We ran MS0 on SbAs₃Te₃ [No. 8] (remark: doubtful: it includes the strain energy of another functional's geometry) and found that its formation energy referenced to the R-3m phases of Sb₄Te₃ and As₄Te₃ is 0.706 meV per atom.